DFT results

At the spin-polarised G0W0 from r²SCAN (with PBE+U's spin-orbit coupling added) level, CaMn₂N₂ (#71) (start: r²SCAN) shows a G0W0 quasiparticle band gap including spin-orbit coupling (r2SCAN starting point) of 0.62 eV, a CBM exchange splitting Δ_ex (G₀W₀/r²SCAN + SOC) of 0.00 eV and an energy of the lowest unoccupied d level above the conduction band minimum (G0W0 on r2SCAN, with SOC) of 0.00 eV. According to spin-polarised G0W0 from r²SCAN (with PBE+U's spin-orbit coupling added), SrMnO3 (Pm-3m) (start: r²SCAN) has a G0W0 quasiparticle band gap including spin-orbit coupling (r2SCAN starting point) of 2.14 eV, a CBM exchange splitting Δ_ex (G₀W₀/r²SCAN + SOC) of 0.00 eV and an energy of the lowest unoccupied d level above the conduction band minimum (G0W0 on r2SCAN, with SOC) of 0.00 eV. According to spin-polarised G0W0 from r²SCAN (with PBE+U's spin-orbit coupling added), rutile-type FeF₂ (start: r²SCAN) has a G0W0 quasiparticle band gap including spin-orbit coupling (r2SCAN starting point) of 4.07 eV, a CBM exchange splitting Δ_ex (G₀W₀/r²SCAN + SOC) of 0.00 eV and an energy of the lowest unoccupied d level above the conduction band minimum (G0W0 on r2SCAN, with SOC) of 0.79 eV. At the spin-polarised G0W0 from r²SCAN (with PBEsol+U's spin-orbit coupling added) level, ZnNiMnO₄ (#74) (start: r²SCAN) shows a G0W0 quasiparticle band gap including spin-orbit coupling (r2SCAN starting point) of 1.33 eV, a CBM exchange splitting Δ_ex (G₀W₀/r²SCAN + SOC) of 0.28 eV and an energy of the lowest unoccupied d level above the conduction band minimum (G0W0 on r2SCAN, with SOC) of 0.00 eV. According to spin-polarised G0W0 from r²SCAN (with PBE+U's spin-orbit coupling added), CsNiO₂ (#122) (start: r²SCAN) has a G0W0 quasiparticle band gap including spin-orbit coupling (r2SCAN starting point) of 1.66 eV, a CBM exchange splitting Δ_ex (G₀W₀/r²SCAN + SOC) of 0.00 eV and an energy of the lowest unoccupied d level above the conduction band minimum (G0W0 on r2SCAN, with SOC) of 0.00 eV.